Computed values

Ge1 Pt8 Sr2 (#38); DFT (r2SCAN); unscreened free-carrier plasma energy ħω_p: 3.46 eV; lowest unscreened intraband plasma energy over electric-field directions: 3.12 eV; lowest volume plasmon energy Ep: 12.48 eV; plasmonic figure of merit −ε′/ε″ at 633 nm: 0.29; fraction of incident sunlight absorbed by an opaque specimen: 37 %; VLT (10 nm film): 22 %